First-principles data

Task: estimate the DFT-r2SCAN result for HfVAs (Pnma).
Answer: volume 16 Å³/atom

Task: estimate the DFT-r2SCAN result for B24RhTi11 (R-3m, #166).
Answer: net magnetic moment 0.0 μB/atom